InGaAl₄P₂As₄ (C2/m) by MACE-MPA-0 (machine-learned potential) => polycrystalline transverse sound velocity 2.791 km s⁻¹, ΘD (elastic) 350.7 K